Calculated properties

the reaction cyclo[CH(O)CHCHCHCH]* → (Cp)* + O* on Mo(111) was studied in optB88-vdW//rev-vdW-DF2 (remark: the same calculation in rev-vdW-DF2 missed its lab check), where its energy barrier for the surface reaction from the adsorbed initial state equals 0.30 eV.